We ran PBEsol on Si3GeSn2 (I-4m2) and found that its lattice constant a is 4.129 Å, its lattice constant c is 17.58 Å, its density is 4.369 g/cm³, its mean distance to the nearest neighbour is 2.512 Å and its mean distance from Ge to its 4 nearest neighbours is 2.454 Å.
When ordered KCl₀.₅I₀.₅ (C2/m, no. 12) is calculated with LDA, the lattice constant a is 15.02 Å, the lattice constant b is 4.540 Å, the lattice constant c is 7.923 Å, the density is 3.005 g/cm³, the mean distance to the nearest neighbour is 3.143 Å and the β of the conventional cell is 100.3 °.
We ran PBE+D3(BJ) on a sheet of PtSe2 and found that its lattice constant a is 3.703 Å, its mean distance to the nearest neighbour is 2.517 Å and its height between the outermost atoms is 2.656 Å.
When SnSiGe2 (P-4m2) is calculated with PBE, the lattice constant a is 4.159 Å, the lattice constant c is 5.932 Å, the density is 4.727 g/cm³, the mean distance to the nearest neighbour is 2.514 Å and the mean distance from Sn to its 4 nearest neighbours is 2.641 Å.
We ran rev-vdW-DF2 on a nanosheet of NiSO (two monolayers stacked with a 180° twist, oxygen above oxygen) and found that its lattice constant a is 3.074 Å, its mean distance to the nearest neighbour is 2.050 Å, its height between the outermost atoms is 6.601 Å and its spacing of the two layers' centres is 4.452 Å.
We ran PBE+D3(BJ) on a nanosheet of ScSbSe₂Te (2L, parallel, top-layer Te over bottom-layer Sb) and found that its lattice constant a is 3.979 Å, its mean distance to the nearest neighbour is 2.799 Å, its height between the outermost atoms is 16.58 Å and its spacing of the two layers' centres is 9.809 Å.
We ran PBE+D3(BJ) on a sheet of WSSe (two layers, turned 180°, S over Se) and found that its lattice constant a is 3.219 Å, its mean distance to the nearest neighbour is 2.454 Å, its height between the outermost atoms is 10.07 Å and its spacing of the two layers' centres is 6.807 Å.
When a sheet of GaCBr (two layers, parallel, Br over C) is calculated with PBE+D3(BJ), the lattice constant a is 3.410 Å, the mean distance to the nearest neighbour is 2.073 Å, the height between the outermost atoms is 17.12 Å and the spacing of the two layers' centres is 10.19 Å.
When a sheet of HfSTe (two layers, parallel, Te over Hf) is calculated with PBE+D3(BJ), the lattice constant a is 3.750 Å, the mean distance to the nearest neighbour is 2.653 Å, the height between the outermost atoms is 9.604 Å and the spacing of the two layers' centres is 6.372 Å.
We ran PBE+D3(BJ) on a nanosheet of NbS₂ (two monolayers stacked with a 180° twist, sulfur above sulfur) and found that its lattice constant a is 3.306 Å, its mean distance to the nearest neighbour is 2.467 Å, its height between the outermost atoms is 9.529 Å and its spacing of the two layers' centres is 6.391 Å.
When ordered W₀.₅Mo₀.₅S₂ (P6̄m2, no. 187) is calculated with PBE+D3(BJ), the lattice constant a is 3.151 Å, the lattice constant c is 12.10 Å, the density is 6.512 g/cm³, the mean distance to the nearest neighbour is 2.403 Å and the mean distance from S to its 3 nearest neighbours is 2.403 Å.
When a sheet of In2SeS (two layers, parallel, S over a hollow) is calculated with PBE+D3(BJ), the lattice constant a is 3.948 Å, the mean distance to the nearest neighbour is 2.596 Å, the height between the outermost atoms is 13.48 Å and the spacing of the two layers' centres is 8.200 Å.
We ran PBEsol on ordered In₁.₅Al₀.₅NSb (Pmm2, no. 25) and found that its lattice constant a is 3.300 Å, its lattice constant b is 4.289 Å, its lattice constant c is 12.39 Å, its density is 6.089 g/cm³, its mean distance to the nearest neighbour is 2.268 Å and its mean distance from N to its 2 nearest neighbours is 2.015 Å.
We ran PBE+D3(BJ) on a nanosheet of PtS₂ (bilayer, parallel stacking, S over S) and found that its lattice constant a is 3.536 Å, its mean distance to the nearest neighbour is 2.389 Å, its height between the outermost atoms is 8.458 Å and its spacing of the two layers' centres is 5.976 Å.
When ordered Hg₀.₅Zn₀.₅Se₀.₅Te₀.₅ (Pmm2, no. 25) is calculated with PBE, the lattice constant a is 4.355 Å, the lattice constant b is 4.409 Å, the lattice constant c is 6.243 Å, the density is 6.545 g/cm³, the mean distance to the nearest neighbour is 2.621 Å and the mean distance from Zn to its 4 nearest neighbours is 2.606 Å.
When NiPt₂Fe (Pmmm, no. 47) is calculated with PBEsol, the lattice constant a is 2.676 Å, the lattice constant b is 3.639 Å, the lattice constant c is 5.384 Å, the density is 15.98 g/cm³, the mean distance to the nearest neighbour is 2.627 Å and the mean distance from Fe to its 12 nearest neighbours is 2.651 Å. Experiment gives NiPt2Fe (ferronickelplatinum, P4/mmm) a density of 15.39 g/cm³.
We ran PBEsol on ZnSiS₃ (Cc, no. 9) and found that its lattice constant a is 6.192 Å, its lattice constant b is 11.12 Å, its lattice constant c is 6.056 Å, its density is 3.099 g/cm³, its mean distance to the nearest neighbour is 2.138 Å and its β of the conventional cell is 102.9 °.
When ordered W₀.₅Mo₀.₅Ru₃ (P6̄m2, no. 187) is calculated with PBE, the lattice constant a is 5.499 Å, the lattice constant c is 4.361 Å, the density is 12.89 g/cm³, the mean distance to the nearest neighbour is 2.697 Å and the mean distance from Ru to its 12 nearest neighbours is 2.723 Å.
We ran PBE+D3(BJ) on a nanosheet of SnSeTe (bilayer, parallel stacking, Te over Te) and found that its lattice constant a is 3.958 Å, its mean distance to the nearest neighbour is 2.827 Å, its height between the outermost atoms is 9.585 Å and its spacing of the two layers' centres is 6.180 Å.
When a sheet of Bi2SeTe2 (two layers, turned 180°, Te over Te) is calculated with PBE+D3(BJ), the lattice constant a is 4.261 Å, the mean distance to the nearest neighbour is 3.049 Å, the height between the outermost atoms is 18.35 Å and the spacing of the two layers' centres is 11.07 Å.
When a nanosheet of InSbSeTe₂ is calculated with PBE+D3(BJ), the lattice constant a is 4.173 Å, the mean distance to the nearest neighbour is 2.930 Å and the height between the outermost atoms is 6.816 Å.
When In₂SbBi (R3m, no. 160) is calculated with PBEsol, the lattice constant a is 4.679 Å, the lattice constant c is 22.94 Å, the density is 6.419 g/cm³, the mean distance to the nearest neighbour is 2.847 Å and the mean distance from In to its 4 nearest neighbours is 2.866 Å.
We ran PBE+D3(BJ) on a nanosheet of Bi₂Te₃ (two monolayers stacked with a 180° twist, tellurium above tellurium) and found that its lattice constant a is 4.338 Å, its mean distance to the nearest neighbour is 3.089 Å, its height between the outermost atoms is 18.90 Å and its spacing of the two layers' centres is 11.33 Å.
We ran rev-vdW-DF2 on a nanosheet of MoTe₂ (2L, θ = 180°, Te-over-hollow registry) and found that its lattice constant a is 3.535 Å, its mean distance to the nearest neighbour is 2.730 Å, its height between the outermost atoms is 10.84 Å and its spacing of the two layers' centres is 7.215 Å.
When a nanosheet of MoSeTe is calculated with rev-vdW-DF2, the lattice constant a is 3.417 Å, the mean distance to the nearest neighbour is 2.605 Å and the height between the outermost atoms is 3.483 Å.
When a sheet of HgGeSe2 is calculated with rev-vdW-DF2, the lattice constant a is 4.151 Å, the mean distance to the nearest neighbour is 2.622 Å and the height between the outermost atoms is 4.816 Å.
We ran PBEsol on SnTaS₂ (P6₃/mmc, no. 194) and found that its lattice constant a is 3.288 Å, its lattice constant c is 17.40 Å, its density is 7.416 g/cm³, its mean distance to the nearest neighbour is 2.540 Å and its mean distance from Sn to its 2 nearest neighbours is 2.791 Å. When it is measured, a = 3.307, c = 17.44 Å (neutron powder diffraction) and the density is 7.31 g/cm³ (density from cell, neutron powder diffraction).
When a nanosheet of VTeSe (2L, θ = 180°, Se-over-hollow registry) is calculated with PBE+D3(BJ), the lattice constant a is 3.424 Å, the mean distance to the nearest neighbour is 2.552 Å, the height between the outermost atoms is 9.633 Å and the spacing of the two layers' centres is 6.293 Å.
When a nanosheet of HfSSe (2L, parallel, top-layer S over bottom-layer Se) is calculated with PBE+D3(BJ), the lattice constant a is 3.664 Å, the mean distance to the nearest neighbour is 2.582 Å, the height between the outermost atoms is 9.551 Å and the spacing of the two layers' centres is 6.518 Å.
When a nanosheet of SnSSe (two monolayers stacked with a 180° twist, sulfur above sulfur) is calculated with PBE+D3(BJ), the lattice constant a is 3.742 Å, the mean distance to the nearest neighbour is 2.638 Å, the height between the outermost atoms is 9.067 Å and the spacing of the two layers' centres is 5.988 Å.
We ran PBE+D3(BJ) on a nanosheet of HfTe₂ (bilayer, 180° twist, Te on top of Hf) and found that its lattice constant a is 3.888 Å, its mean distance to the nearest neighbour is 2.875 Å, its height between the outermost atoms is 10.36 Å and its spacing of the two layers' centres is 6.758 Å.
We ran PBE+D3(BJ) on a sheet of BiAsSe2Te (two layers, parallel, Te over Bi) and found that its lattice constant a is 4.021 Å, its mean distance to the nearest neighbour is 2.833 Å, its height between the outermost atoms is 16.64 Å and its spacing of the two layers' centres is 9.789 Å.